Calculated properties

Within B2GP-PLYP-D3(BJ)//ωB97X-D3(BJ), the gas-phase dissociative ionization e⁻ + La(NMe2)2(OH) → La(NMe2)(OH)⁺ + NMe2 + 2 e⁻ (remark: not checked against measurements) is found to have a thermochemical threshold at 0 K of 8.11 eV.

Within PBEsol on HSE06 geometries, the Sn$_\text{Hf}$–Zr$_\text{Hf}$ pair in monoclinic HfO$_{2}$ in #14 (charge -1, spin 1/2, about C1 symmetry, nucleus: Zr with 7 O at 2.02 to 2.27 Å, part of the defect, 3.87 Å from the atom with the most spin) (remark: this charge is never the stable one; the isotropic part lacks core polarization) is found to have a Zr-91 spin-dipolar hyperfine constant A$_{dip}$ (A∥ = A$_{iso}$ + 2A_dip) of -1.13 MHz.